Simulation summary

| crystal | symmetry | system | functional | remark | result |
|---|---|---|---|---|---|
| Zr<sub>3</sub>NbCo<sub>8</sub> | R3m | tantalum at the zirconium position (next to 12 Co, 1 Nb and 3 Zr), doped with 11.1% tantalum | r2SCAN-L | - | mean density of states in a window of roughly ±0.4 eV centred on E<sub>F</sub> 1.328 states/eV per atom |
| HfS2Cl2 | - | I substituting for Cl in a sheet, 1 in 12 | GGA-PBEsol | - | IP 6.02 eV |
| Y<sub>6</sub>Ga<sub>2</sub>Al | P-62m | (10-10) slab, slab thickness = 20.2 Å | DFT-LDA | - | work function Φ 3.03 eV |
| Ca<sub>2</sub>AuAg | Fm-3m | copper at the gold position, sublattice concentration 1/8 | r2SCAN+SOC | - | mean density of states in a window of roughly ±0.4 eV centred on E<sub>F</sub> 0.578 states/eV per atom |
| ordered Mg<sub>0.4</sub>Cd<sub>0.6</sub>Se<sub>0.4</sub>Te<sub>0.6</sub> | Imm2 | - | HSE06 hybrid DFT | - | volume per atom 31.9 Å³ per atom |
| TaNbVW<sub>9</sub> | Imm2 | - | SOGGA11 | - | formation energy per atom -0.08 eV per atom |
| W2MoCo3 | Pmm2 | neutral Co vacancy (next to 6 Co, 1 Mo and 5 W), 36-atom cell | r2SCAN meta-GGA | - | mean density of states in a window of roughly ±0.4 eV centred on E<sub>F</sub> 1.083 states/eV per atom |
| Pt<sub>4</sub>Zn<sub>3</sub>Al | Fmmm | - | HSE06 hybrid DFT | - | mean density of states in a window of roughly ±0.4 eV centred on E<sub>F</sub> 0.183 states/eV per atom |
| In<sub>2</sub>Te | C2/m | (001) slab, slab thickness = 12.6 Å | r2SCAN meta-GGA | - | mean density of states in a window of roughly ±0.2 eV centred on E<sub>F</sub> 0.206 states/eV per atom |
| ScPt2In | P4/mmm | (110) surface, 7.3 Å film | SCAN+rVV10 | - | work function Φ 4.49 eV |
| CoCNO<sub>2</sub>H<sub>5</sub>Cl<sub>2</sub> | C2/c | neutral chlorine vacancy, supercell of 48 atoms | r2SCANh | doubtful | calculated maximum gap around the Fermi energy 1.057 eV |
| Hf<sub>2</sub>PdGe<sub>2</sub> | P4/mbm | (100) slab, slab thickness = 9.8 Å | optB88-vdW | - | work function Φ 3.80 eV |
| MgPtNiAl | F-43m | neutral Pt vacancy, 32-atom cell | v2-sregTM | - | mean density of states in a window of roughly ±0.4 eV centred on E<sub>F</sub> 0.449 states/eV per atom |
| V<sub>3</sub>PO<sub>7</sub> | R3m | (11-20) slab, slab thickness = 12.0 Å | r2SCAN+D3(BJ)-ATM | - | EA 4.01 eV |
| Ta<sub>2</sub>RuN<sub>3</sub> | P-62m | (10-10) slab, slab thickness = 13.3 Å | r2SCAN meta-GGA | - | γ<sub>surf</sub> 3.22 J/m² |
| HfSiO<sub>4</sub> | I4<sub>1</sub>/amd | rhenium at the hafnium position, sublattice concentration 1/8 | DFT-LDA | - | cell spin magnetic moment 1 μ_B; maximum site-projected spin moment 0.719 μ_B |